Simulation summary

| compound | symmetry | system | functional | remark | result |
|---|---|---|---|---|---|
| IrO* + * → Ir* + O* on Ir(211), with * a surface site | - | - | harmonic transition-state theory on RPBE//rev-vdW-DF2 | the barrier may be too low, as DFT didn't follow the whole path | lg(k_fwd/s⁻¹) at 200 °C -1.7; lg(k_fwd/s⁻¹) at 300 °C 0.7; lg(k_fwd/s⁻¹) at 400 °C 2.5; log10 k_b (s⁻¹ per site, unit coverages) at 300 °C 3.3 |
| Lu3Cu4Si4 (lutetium copper silicide) | Immm | r2SCAN structure, axes a < b < c | r²SCAN + Boltzmann transport with a constant mean free path | not checked against measurements | orbital magnetoresistance with the field perpendicular to the current (three-axis average, field × mean free path = 100 T nm) 1.4 %; orbital magnetoresistance with the field perpendicular to the current (three-axis average, field × mean free path = 1000 T nm) 36 %; longitudinal orbital magnetoresistance Δρ/ρ at Bℓ = 100 T nm, averaged over three axes 0.44 %; longitudinal orbital magnetoresistance Δρ/ρ at Bℓ = 1000 T nm, averaged over three axes 6.9 % |
| freestanding ZrO2 membrane with (101) faces and 5 cation layers, derived from the tetragonal P42/nmc polymorph | - | indexed on a 3.6 × 3.6 × 5.2 Å cell, with 1 × (O replaced by 2 F) on each face per 45 Å² cell | r²SCAN+rVV10 | the same calculation in HSE06 missed its lab check; the k-mesh can miss a band edge | depth of the bulk valence band maximum below the average of the two surface vacuum levels 8.37 eV |
| β-Si3N4 | - | Si self-interstitial (Si_i), charge +1, spin 1/2, about S6 symmetry, nucleus: Si with 6 N at 2.51 to 2.53 Å and 6 Si at 2.84 to 2.85 Å, part of the defect and with the most spin | PBEsol on HSE06 geometries | - | net spin within the atom's Voronoi cell 0.623 electrons |
| an isolated pair of neutral He and Sr atoms | - | lowest electronic state found, the interaction energy over the bare nuclei's repulsion | scalar-relativistic r²SCAN | not checked against measurements | screening function at an interatomic distance of 0.07 Å 0.583; screening function at an interatomic distance of 0.1 Å 0.488; screening function at an interatomic distance of 0.125 Å 0.424; screening function at an interatomic distance of 0.15 Å 0.369; screening function at an interatomic distance of 0.2 Å 0.284; screening function at an interatomic distance of 0.25 Å 0.227 |
| gas-phase ion-pair formation e⁻ + SiCl2(OtBu) → SiCl(OtBu)⁺ + Cl⁻ + e⁻ | - | - | PBE0-D3(BJ)//ωB97X-D3(BJ) | not checked against measurements | thermodynamic energy threshold E_thr at 0 K 7.93 eV |
| reaction SiCl* → Cl* + Si* on Si-terminated NbSi2(10-12) | - | - | optB88-vdW//rev-vdW-DF2 | the same calculation in rev-vdW-DF2 missed its lab check | intrinsic activation energy of the surface step, from the adsorbed reactant 0.71 eV |
| C2/m β-Ga2O3 with 2.5% Hf substitution on the Ga sublattice (9.5×10²⁰ dopants/cm³) | - | periodic array of neutral dopants, site beside 6 O, at the undoped r2SCAN lattice, no spin-orbit coupling | TASK on r²SCAN geometries | not checked against measurements | rigid-band Fermi level above the CBM of the pristine host at the same electron density 0.971 eV; N(E_F) of the undoped host with rigid bands filled to the same electron concentration 1.8e+21 per eV per cm³ |
| Cu | Fm-3m | cleavage through a sheet of interstitial H in the (111) plane, 6.03 H per nm² or 1 per 3 primitive cells of the plane, neutral cell, cut between atomic planes 2.06 Å apart, with H on the relaxed surface after cleaving | DFT (r2SCAN) | - | work function (of the face with H) 4.84 eV |
| EtSH adsorbed on θ-TaN(0001), with a full layer of NH in the places of the next N | - | coverage 1.12 per nm², intact | vdW-DF2 | not checked against measurements; an idealized termination | E_ad (negative values indicate attraction to the surface) -0.37 eV |
| NiSi (nickel silicide) | Pnma | dissolved Mn, rich limits set by the pure elements or spontaneous vacancies, ignoring other compounds | DFT (r2SCAN) | not checked against measurements | equilibrium E_a for interstitial diffusion from the ground-state site, Ni-rich 3.94 eV; equilibrium E_a for interstitial diffusion from the ground-state site, Si-rich 4.09 eV |
| bare Mo(110) | - | reaction HfCl4 → HfCl3* + Cl*, 1.12 nm² cell | optB88-vdW//r²SCAN+rVV10 | not checked against measurements; the product is barely a minimum | ΔE_r for forming the adsorbed products from the non-interacting reactants -2.76 eV |
| F-doped β-Ga2O3 (C2/m, 5.56% of O sites substituted, 3.2×10²¹ cm⁻³) | - | periodic array of neutral dopants, site beside 3 Ga (1 of them tetrahedral), at the undoped r2SCAN lattice, site symmetry m, no spin-orbit coupling | HSE06 on r²SCAN geometries | not checked against measurements; another form is close in energy, and other methods may prefer it | doped-to-undoped band velocity ratio at the Fermi surface, corrected for supercell band folding 1.04; unfolded spectral weight at the Fermi level 94 %; F band character at E_F 3.2 %; projected weight of the undoped band on the atom to be replaced, at the Fermi surface 3.2 % |
| a-InGaZnO4 (cooling rate 3 K/ps) | - | O atom (bonded to 1 In and 3 Zn; 3.40 Å from the defect) at interstitial H (charge +1; as a hydroxyl; nearest metals Ga at 2.3 Å, Ga at 2.7 Å, In at 2.8 Å, Zn at 2.9 Å and In at 3.0 Å) | DFT (r2SCAN) | not checked against measurements; a learned potential made the glass; includes a lasting rearrangement of the glass; without the cell's charged background, about 0.2 eV higher per unit of positive charge; with the core hole its sign may differ | O 1s binding energy shift in the initial-state approximation, relative to the O mean in the pristine film -0.04 eV; initial-state chemical shift of the O 1s XPS binding energy from the same atom's defect-free value 0.14 eV |
| C-type Sc2O3 | - | H in an interstitial position complexed with substitutional F on the O site (H_i–F_O), in its lowest form at each charge | DD-r²SCAN | not checked against measurements | V_rel (q = 0) 4.1 Å^3; biaxial strain coefficient of the defect formation energy ((001) plane, tensile positive), lowest value over all orientations, charge state 0 -62 meV/%; max. slope of formation energy vs. (001) biaxial tensile strain across orientational variants of the defect, charge 0 -47 meV/%; strain derivative of the defect formation energy for uniaxial stress along [110] (tensile strain positive), charge state 0, minimum over defect orientations -37 meV/%; strain derivative of the defect formation energy for uniaxial stress along [110] (tensile strain positive), charge state 0, maximum over defect orientations -5 meV/% |
| isolated system of one neutral fluorine atom and one neutral lanthanum atom | - | lowest electronic state found, spin-unrestricted | scalar-relativistic r²SCAN | - | net number of unpaired electrons at 0.2 Å 0.00; net number of unpaired electrons at 0.25 Å 0.00; net number of unpaired electrons at 0.3 Å 0.00; net number of unpaired electrons at 0.4 Å 2; net number of unpaired electrons at 0.45 Å 4; net number of unpaired electrons at 0.5 Å 4 |
| freestanding HfO2 membrane with (112) faces and 8 cation layers, derived from the tetragonal P42/nmc polymorph | - | indexed on a 3.6 × 3.6 × 5.2 Å cell, with 1 HCl taken up on each face per 36 Å² cell | r²SCAN on r²SCAN+rVV10 geometries | not checked against measurements; it may have no barrier to the lower form; sensitive to the arrangement of H; only metastable | magnitude of the vacuum-level step across the film 0.01 eV |
| asymmetric 52.2° grain boundary (5 -11 3)/(-5 -9 7) (Σ31) in fcc Rh | - | - | DFT (r2SCAN) | not checked against measurements | grain boundary energy (γ_gb) 1.34 J m⁻² |
| a regular In-O bond near the interface of amorphous SiO2 on amorphous InGaZnO4 (model 2) | - | 0.4 Å into the amorphous SiO2 from interface 1, total charge 0, reaction: In-O + HF → In-F + H-O | RPBE | one path at one site in one model; the bonds that change differ from those named; the end is hardly a minimum; not checked against measurements | energy change of the reaction (products minus reactants) 1.22 eV |
| Gd-doped polar orthorhombic ZrO2 (Pca2₁) with Gd on 6.25% of cation sites and charge-compensating vacancies on 1.56% of O sites | - | clamped to the polar phase's (001) plane at +1% biaxial strain, in its own lowest orientation, one quasi-random Zr30Gd2O63 cell | DFT (LDA) | not checked against measurements | energy referenced to the polar Pca21 film -4.9 meV per formula unit |
| wurtzite Ga0.75Sc0.25N with B on 4.17% of the cation sites | - | stress-free, one quasi-random Ga34Sc12B2N48 cell | DFT (LDA) | not checked against measurements | c-axis longitudinal speed of sound under open-circuit conditions 7.31 km s⁻¹ |
| Cl on O's site in amorphous In-Ga-Zn oxide (In:Ga:Zn = 5:1:3) | - | at an O site originally bonded to Ga at 1.79 Å, Zn at 1.88 Å, In at 2.10 Å | DD-PBE0 | a learned potential made the glass; not checked against measurements; one site in one model | trap depth E_c − E_t (-/+) -0.69 eV |
| RhSi (rhodium silicide) | P213 | - | DFT (r2SCAN) | not checked against measurements | ballistic conductance per cross-sectional area of the bulk crystal for [110] transport at 300 K 0.0981 ×10¹⁵ S/m² |
| β-ZrF4(100) with one additional formula unit of ZrF4 | - | reaction Zr(OCH3)* + 3 F* → ZrF3(OCH3)(g) at the added Zr atom (originally bonded to 6 F), 1.54 nm² cell | RPBE//r²SCAN+rVV10 | not checked against measurements; a state may be metastable | E_des(etch product) -0.27 eV |